Compound; Symmetry; Method; Result
CuZn2AlTe4; #121; strained cells' levels (r2SCAN, without spin-orbit coupling); valence-band deformation potential 1.4 eV
zircon-type ZrSiO4; -; a fit to the RPA's screening (on r2SCAN's bands); range-separation parameter of the model dielectric function 1.46 Å⁻¹
NiGe2; #64; DFT (r2SCAN); formation enthalpy -0.09 eV per atom
Bi2InS4(0001) surface; #166; r2SCAN+rVV10; γ_surf 0.15 J/m²
rhombohedral perovskite BiAlO3; -; PBEsol, with the gap widened to HSE06's; "ε_∞ (scissor-corrected to the HSE06 gap) 5.1; total (electronic + ionic) dielectric constant with the gap shifted to that of HSE06 32.0"
In5Bi3; I4/mcm; DFT (r2SCAN); magnetic moment per atom 0.00 Bohr magnetons per atom
Mg2CdO3; #71; r2SCAN0; static dielectric constant 17.1
Fe9Ti7O24; P1; r2SCAN+U, with HSE06's ε∞; static dielectric constant 22.3